Calculated properties

Q: What does Boltzmann equation in the hybrid HSE06 give for pyrochlore Lu₂V₂O₇ (temperature: 300)?
A: The HSE06-BTE average phonon linewidth normalized by frequency at 300 K is 17.73 %.

Task: estimate the Boltzmann equation in the hybrid HSE06 result for Mg₃IrO₆ (R3̄) (temperature: 300).
Answer: HSE06-BTE average phonon linewidth normalized by frequency at 300 K 3.16 % and off-diagonal share of the lattice thermal conductivity at 300 K in an HSE06 BTE calculation 15.37 %